r2SCAN+rVV10 run on regular Si-O bond near the interface of nitrided SiO2 on Si(001), 0.9 Å into the amorphous SiO2 from interface 1, total charge 0, reaction: among the atoms of Si-O + HF, a step that breaks F-H and forms Si-F and O-H (remark: one path at one site in one model; a more direct path may be much lower; not checked against measurements) finished: E_a,fwd = 1.62 eV, E_a,rev = 0.63 eV
HISS run on an O vacancy near the interface of HfO2/SiO2 on Si(110), 0.5 Å into the amorphous SiO2 from interface 1, the upper (110) face of Si against SiO2, total charge 0, reaction: Si-Si + HF → Si-F + H-Si (remark: one path at one site in one model; not checked against measurements) finished: E_a,fwd = 0.33 eV, E_a,rev = 2.79 eV, reaction energy = -2.46 eV
RPBE run on unsaturated bond on a Ge atom bonded to three other Ge atoms, close to the interface of GeO2 on Ge(110), 0.9 Å into the Ge from interface 1, total charge 0, reaction: Ge• + H2 → Ge-H + H (remark: one path at one site in one model; the released atom ends up bonded, not free; may include a change elsewhere in the stack; not checked against measurements) finished: E_a,fwd = 0.72 eV, E_a,rev = 0.37 eV, reaction energy = 0.35 eV
r2SCAN+rVV10 run on a Ga dangling bond (backed by three N) near the interface of SiO2 on the polar faces of GaN, 0.7 Å into the GaN from interface 1, the Ga face, (0001), of GaN against SiO2, total charge 0, reaction: among the atoms of Ga-H + H′2, a step that breaks Ga-O, Ga-H and H-H and forms Ga-H and H-H (remark: one path at one site in one model; a more direct path may be much lower; not checked against measurements) finished: E_a,fwd = 0.87 eV
HISS run on C dangling bond (three Si back bonds) near the interface of SiO2 with the polar faces of 4H-SiC, 0.8 Å into the 4H-SiC from interface 2, the C face, (000-1), of 4H-SiC against SiO2, total charge 0, reaction: C-H + H2O → C-OH + H2 (remark: one path at one site in one model; a lower spin state wasn't relaxed; not checked against measurements) finished: E_a,fwd = 6.77 eV, E_a,rev = 4.30 eV
r2SCAN+rVV10 run on an O vacancy near the interface of SiO2 on the polar faces of Al0.25Ga0.75N, 5.9 Å into the amorphous SiO2 from interface 1, the metal face, (0001), of Al0.25Ga0.75N against SiO2, total charge 0, reaction: among the atoms of Si-Si + H2, a step that breaks H-H and forms Si-H and Si-H (remark: one path at one site in one model; a more direct path may be much lower; may include a change elsewhere in the stack; the reactants have a lower arrangement; not checked against measurements) finished: E_a,fwd = 1.55 eV
HISS run on unsaturated bond on a Si atom bonded to three O atoms, close to the interface of SiO2 on Si0.5Ge0.5(001) strained to match Si, 3.6 Å into the amorphous SiO2 from interface 2, total charge 0, reaction: Si• + H2S → Si-SH + H (remark: one path at one site in one model; not checked against measurements) finished: E_a,fwd = 0.21 eV, E_a,rev = 0.16 eV, reaction energy = 0.06 eV
r2SCAN meta-GGA run on O dangling bond (one Si neighbour) near the interface of SiO2 on Si-matched strained Si0.75Ge0.25(110), 5.7 Å into the amorphous SiO2 from interface 1, total charge 0, reaction: O-H + H′2 → O-H′ + HH′ (remark: one path at one site in one model; the same calculation in HSE06 missed its lab check) finished: E_a,fwd = 2.73 eV, E_a,rev = 2.73 eV, reaction energy = 0.00 eV
HISS run on an As dangling bond (backed by one As, one Ga and one In) near the interface of Al2O3 on As-terminated In0.5Ga0.5As(001), 1.4 Å into the In0.5Ga0.5As from interface 2, the lower As-terminated (001) face of In0.5Ga0.5As against Al2O3, total charge 0, reaction: among the atoms of As-H + HF, a step that breaks As-H, As-H and Al-F and forms As-F and H-H (remark: one path at one site in one model; a more direct path may be much lower; an end point may not be fully relaxed; more than one step, with one saddle converged; not checked against measurements) finished: E_a,fwd = 2.59 eV
HISS run on Si dangling bond with two Ge back bonds and one O back bond near the interface between a HfO2/SiO2 stack and Si0.75Ge0.25(001) strained to the Si lattice constant, 0.4 Å into the Si0.75Ge0.25 from interface 4, the lower (001) face of Si0.75Ge0.25 against SiO2, total charge 0, reaction: Si-F → bare Si + F in a nearby bond (remark: one path at one site in one model; the bonds that change differ from those named; not checked against measurements) finished: E_a,fwd = 2.79 eV, E_a,rev = 0.74 eV, reaction energy = 2.04 eV
HISS run on host oxygen atom close to the HfO2/Si(001) interface, 0.3 Å into the amorphous HfO2 from interface 1, the upper (001) face of Si against HfO2, total charge +1, reaction: H in a bond of the channel → H on the interface's O (remark: one path at one site in one model; more than one step, with one saddle converged; not checked against measurements) finished: E_a,fwd = 2.08 eV, E_a,rev = 1.41 eV